First-principles data

compound	symmetry	functional	remark	average electron effective mass [m_0]
KBaBiI6	#149	r2SCAN	doubtful: two programs disagree under PBEsol	0.90
HfGeO4	#141	mBEEF	-	0.48
Ca2BiTaO6	#148	r²SCAN+D3(BJ)-ATM	-	0.85
ordered CdS0.8Te0.2	#82	PBEsol	-	0.09
ScGaAlN3	#164	LDA (VWN)	-	0.36
Rb2AuI	#166	LDA	doubtful	0.32
Ti2Rh2BiAs	#115	r²SCAN+D3(BJ)	-	0.70
PbCu2SiSe2Te2	#5	r2SCAN	-	0.30